Calculated properties

According to WC, Rb4SSe (P4/mmm) (+1% biaxial strain in the (001) plane, other dimensions held) (remark: without LO-TO splitting) has a top optical phonon of 152 cm-1.
According to PET-OMat-S (machine-learned potential), Mn2InSn (P4/mmm, #123) (remark: not the ground state; without LO-TO splitting) has a top optical phonon of 192 cm-1.